At the LDA level, the (001) facet of Bi2O2S (bismuth oxysulfide) (Pnnm) (9.5 Å thin film) (remark: doubtful: it includes the strain energy of another functional's geometry) shows a γ_surf of 0.95 J/m^2. According to SevenNet-0 (machine-learned potential), the ZrCoSi3(100) surface (Cmmm) (5.7 Å thin film) has a γ_surf of 1.50 J/m^2. According to SevenNet-l3i5 (machine-learned potential), the Ta4Mo3(100) surface (C2/m) (15.2 Å thin film) has a γ_surf of 2.36 J/m^2. According to PET-OMat-S (machine-learned potential), the Ta2Ti3C5(010) surface (Immm) (4.4 Å thin film) has a γ_surf of 1.65 J/m^2.